clean Ge(100)-p(2×2) buckled-dimer surface after addition of 1.6 HF per nm², recoil ejection of H from the surface, T = 0 K, cell area A = 1.28 nm², E_recoil = 3.278 eV, outward and ⊥ surface, H bound to 1 surface Ge, height −0.15 Å relative to the topmost atom, single trajectory; r2SCAN molecular dynamics; rise of the H (at 2.28 fs) 0.53 Å; rise of the H (at 5.35 fs) 1.05 Å; rise of the H (at 9.99 fs) 1.56 Å; rise of the H (at 16.62 fs) 2.05 Å
2×1-reconstructed Si0.5Ge0.5(100) with one H on each dimer atom, modified by adding O at 13.1 per nm², recoil ejection of H from the surface, outermost H coordinated to 1 O of the surface, one run after a 6.822 eV kick straight out along the normal, lateral cell area 1.22 nm², 0 K; r2SCAN molecular dynamics; rise of the H (at 1.53 fs) 0.54 Å; rise of the H (at 3.34 fs) 1.04 Å; rise of the H (at 6.22 fs) 1.52 Å; rise of the H (at 12.96 fs) 2.01 Å